| Crystal | System | Method | Remark | Result |
|---|---|---|---|---|
| scission of SiH₂I* into SiH₂* and I* on Si-terminated MnP-type RhSi(011) (cell axes ordered b < a < c) | - | rev-vdW-DF2 | - | d(Si–I) at the transition state for the bond being cleaved 2.97 angstrom; abs(ν_imag) at the TS, rigid slab 30 cm⁻¹; net Bader charge of the adsorbate at the transition state 0.11 e; ZPE difference between transition state and initial state -0.01 eV |
| Mg/Si co-substituted wurtzite AlN with cation-site fractions of 16.7% Mg and 16.7% Si | (0001) film, equibiaxial strain +3%, one SQS realization (Al₃₂Mg₈Si₈N₄₈), single polarization domain | PBEsol | the same calculation in r2SCAN+rVV10 missed its lab check | effective piezoelectric coefficient d33,f of a clamped film along the film normal 9.24 pm/V |
| metathesis reaction MoOCl₄ + Zn(C₂H₅)₂ → MoO(C₂H₅)Cl₃ + Zn(C₂H₅)Cl in the gas phase | - | transition-state theory with Eckart tunneling on ωB97M-V//ωB97X-D3(BJ) (ωB97X-V for some structures) | not checked against measurements; overstated, as the saddle lies below the reactants | log10 of the bimolecular rate constant in cm³/(molecule·s) at 100 °C (high-pressure limit) -13.2; log10 of the bimolecular rate constant in cm³/(molecule·s) at 200 °C (high-pressure limit) -13.7; log10 of the bimolecular rate constant in cm³/(molecule·s) at 300 °C (high-pressure limit) -13.9; log10 of the bimolecular rate constant in cm³/(molecule·s) at 400 °C (high-pressure limit) -14.1 |
| amorphous phase of In-Ga-Zn-O with 2:1:1 cation stoichiometry | O atom (bonded to 3 In at 2.04 to 2.10 Å), pristine structure from quench run 4 | r²SCAN with semicore states | such values missed their lab check; a learned potential made the glass | C_Q(¹⁷O) 4.24 MHz |
| amorphous InGaZnO4 (cooled at 3 K/ps) | Ga atom (bonded to 5 O; to 4 O without the defect; 3.71 Å from the defect) at an O vacancy holding two H (charge 0; as two H on metals; the missing O was bonded to 2 In and 1 Zn; nearest metals In at 2.0 Å, In at 2.1 Å, Zn at 2.2 Å, Ga at 2.9 Å and Zn at 3.3 Å) | LAK on r²SCAN geometries | such values missed their lab check; a learned potential made the glass | ⁷¹Ga QCC (C_Q) -17.2 MHz |
| wurtzite AlN with Y on 25% of the cation sites, with the dopants filling whole columns along c | stress-free, Al36Y12N48 cell, uniform polarization reversal through the layered hexagonal structure | LDA | not checked against measurements | ferroelectric switching barrier 263.4 meV per formula unit; reaction energy of polarization switching, E_final − E_initial, without dopant rearrangement 0.0 meV per formula unit |
| oxygen vacancy (V_O) in amorphous indium zinc oxide with In:Zn = 5:1 | - | HISS | a learned potential made the glass; not checked against measurements; some of its traps are shallow in r2SCAN, and may ionise in a larger cell | inter-sample standard deviation of the +2/0 thermodynamic charge transition level, between the lowest-energy sites of each charge state 0.20 eV |
| a-TiO₂ with an OH site density of 4.1 sites/nm² | reaction O-[C5H13O2Si]* + HfCl4 → O-HfCl3* + [C5H13O2Si]Cl* at a full inhibitor layer of trimethoxy(propyl)silane (bound by Si(nPr)(OMe)3 + H* → SiC5H13O2* + CH4O; 2.0 per nm²), A = 1.46 nm², P = 10 Pa | transition-state theory on r²SCAN+rVV10 | not checked against measurements; from a constrained structure, not a true saddle; one patch of a glass that a learned potential made; the product can fall back, so it assumes a further step that takes 1 s; the top may be a constrained point on the way into the layer; with estimated vibrations | base-10 logarithm of the per-site net rate in s⁻¹ at 150 °C, assuming no competing reactions -11.1; base-10 logarithm of the per-site net rate in s⁻¹ at 250 °C, assuming no competing reactions -9.7; base-10 logarithm of the per-site net rate in s⁻¹ at 350 °C, assuming no competing reactions -10.4 |